DFT results

DFT (r2SCAN) gives a free-standing 3 nm thick (010) film of NiSi [Pnma] (18 atomic layers, with 3.5 H atoms/nm² adsorbed in an ordered layer on the top face) a relaxed interlayer spacing (layers 1 and 2 from the top) of 1.529 Å, a relaxed interlayer spacing (layers 2 and 3 from the top) of 1.658 Å and a relaxed interlayer spacing (layers 3 and 4 from the top) of 1.669 Å.
rev-vdW-DF2//r²SCAN+rVV10 gives the etch step (*Ge)3GeBr + Br(g) → (*Ge)2GeBr2 + *Ge• (Br• breaking the Ge-Ge back bond) on Ge(111):H with one H per top Ge (1.25 nm² surface cell) (remark: r2SCAN+rVV10 missed its lab check on barriers; a barrierless path may exist; its electronic state is in doubt; semilocal DFT tends to lower or remove radicals' barriers; the products lie above the transition state; the saddle covers only part of the step; the saddle may be that of another motion) an activation barrier (from the start of the path) of 0.09 eV and an overall barrier (largest rise from any state to a later one) of 0.41 eV.
RPBE gives B diffusion along the coincidence interface of Ru(0001) with Ta-terminated WC-type TaN(0001) (matched at 16:13 surface cells, rotated by 13.9°, TaN strained by 2.2% and 2.2%) (remark: the same calculation in r2SCAN missed its lab check; an idealized interface) a migration barrier of the interstitial B (along [2-1-10]) of 2.55 eV and a migration barrier of the interstitial B (along [01-10]) of 2.55 eV.
r²SCAN+rVV10 gives a V_N defect in the vicinity of the interface between hBN and the WSe2 monolayer (5.1 Å into the h-BN from interface 1, at a site bonded to 3 B) (remark: one site in one model; one charge is only metastable; includes a wider rearrangement of the stack; the same calculation in HSE06 missed its lab check) a transition level above valence band of monolayer WSe2 (+1/0) of 1.52 eV.
r²SCAN molecular dynamics gives one impact of a neutral 25 eV Ar atom on bare m-ZrO2(-111) surface (θ = 0°, aim point 0.1 Å from the topmost Zr atom, impact parameters 1.71 Å to O at the top and 0.10 Å to Zr at 0.9 Å below the top, T = 0 K, depth positive below the host's topmost atom and negative above) (remark: one trajectory, not a mean) a distance from the projectile to its nearest atom (at 1.2 fs) of 3.91 Å, a distance from the projectile to its nearest atom (at 7.1 fs) of 3.34 Å, a distance from the projectile to its nearest atom (at 13 fs) of 2.80 Å, a distance from the projectile to its nearest atom (at 18.9 fs) of 2.34 Å, a distance from the projectile to its nearest atom (at 24.9 fs) of 1.86 Å and a distance from the projectile to its nearest atom (at 30.2 fs) of 1.60 Å.
DFT (r2SCAN) predicts that a pair made of a silicon vacancy defect and substitutional vanadium on the silicon site in 4H-silicon carbide (first defect on the hexagonal (h) and second on the cubic (k) Si site, net magnetic moment 1 μB when the charge is -2 and 0 μB when it is -3) (remark: the spin is unsure; may be a broken-symmetry spin state; such barriers missed their lab check, and real ones can be far lower) has a classical capture barrier from the configuration-coordinate curves (electron capture at charge -2) of 0.02 eV and a Marcus capture barrier (electron capture at charge -2) of 0.02 eV.
PBE0-D3(BJ)//ωB97X-D3(BJ) gives the gas-phase dissociative electron attachment e⁻ + S(OH)(OtBu) → S(OtBu)⁻ + OH (remark: not checked against measurements) a thermochemical threshold energy at 0 K of 1.52 eV.
rev-vdW-DF2 predicts that ZnCl2 adsorbed on Ru(0001) precovered with 15.7 Zn per nm² (1.02 nm² cell) (remark: this method missed its lab check on clean surfaces) has an adsorption energy (negative if bound) of -0.92 eV.
DFT (r2SCAN) gives H interstitial near the a-Al2O3/β-Ga2O3(-201) interface (4.7 Å into the amorphous Al2O3 from interface 1, bonded to 1 O at charge +1, bonded to 2 Al at charge -1, Fermi level at the VBM of β-Ga2O3, against H2 molecules) (remark: one site in one model; its depth differs with its charge; not checked against measurements) a formation energy (charge +1) of -3.05 eV.
hybrid DFT (HSE06) predicts that vanadium (V, which isn't a vacancy) on Zn's site in wurtzite ZnO [P63mc] (net spin 1 μB at charge +2 and 2 μB at charge +1) (remark: such barriers missed their lab check, and real ones can be far lower) has a classical capture barrier from the configuration-coordinate curves (electron capture at charge +2) of 0.00 eV, a Marcus capture barrier (electron capture at charge +2) of 0.00 eV, a classical capture barrier from the configuration-coordinate curves (hole capture at charge +1) of 0.02 eV and a Marcus capture barrier (hole capture at charge +1) of 0.02 eV.
r²SCAN on r²SCAN+rVV10 geometries gives a Cl atom (in Cl3Zr; bonded to Zr, and to Ti of the surface; one of 3 alike) of the adsorbed product of the step ZrCl4 → ZrCl3* + Cl* on bare TiN (100) substrate (coverage 0.86 × 10¹⁴ cm⁻²) (remark: the product may have lower forms) a Bader charge of Cl (ground state) of -0.66 e, a Bader charge of Cl (with the core hole, counting its charge) of -0.06 e, an adsorbate's gain of Bader electrons with the core hole (which overstates the charge transfer) of 0.73 and a range of the initial-state Cl 2p3/2 shifts over the like atoms (highest less lowest) of 0.05 eV.
ωB97M-V/SMD//B3LYP-D4 gives the aqueous cleavage of the Si-O bond of Si-OH at a corner of the cube Si8O12, whose other corners bear H (a cluster model of SiO2) by water (3 further explicit waters, in pure water, associative path) (remark: this method missed its lab check) a Gibbs energy of the product complex relative to the separated reactants (25 °C) of 16.7 kJ/mol.